Computed values

## ordered In₀.₂Ga₀.₄Al₀.₄N (#8)
GGA-PBEsol results
remark: doubtful
directionally averaged hole effective mass (harmonic mean): 0.961 m_0

## Al₂Cu₉Ru (#164), under 2.5 GPa
DFT-LDA results
DOS within ~0.4 eV of E_F: 0.468 states/eV per atom

## MoAl3 (I4/mmm)
EAM (force field) results
remark: doubtful: it relaxed to a cell whose proportions differ from the given one's by over 8%
incompressibility: 54 GPa

## Ag3Cu2NiSn2 (Amm2)
r2SCAN meta-GGA results
remark: doubtful: it includes the strain energy of another functional's geometry
formation energy: 0.10 eV per atom